Formula  Symmetry  System  Theory  Remark  Isotropic part of the ¹¹⁵In hyperfine interaction [MHz]  Axial component of the ¹¹⁵In hyperfine tensor, (A∥ − a_iso)/2 [MHz]
c-In2O3  -  vacancy–Mg complex (VO–MgIn), charge +2, spin 1/2, on the In site with 6 O at a mean 2.19 Å, about C1 symmetry, nucleus: In with 6 O at 2.17 to 2.19 Å, 3.68 Å from the atom with the most spin  DD-PBE0 on HSE06 geometries  the isotropic part lacks core polarization  -47.3  -0.94
ZnGaInO4  P2/m, no. 10  In vacancy (VIn), Ga and Zn ordered in rows, charge 0, spin 1/2, on the In site with 6 O at a mean 2.19 Å, about C1 symmetry, nucleus: In with 6 O at 2.08 to 2.41 Å, 2.41 Å from the atom with the most spin  HSE06  the state is in doubt; the isotropic part lacks core polarization  -22.2  -0.55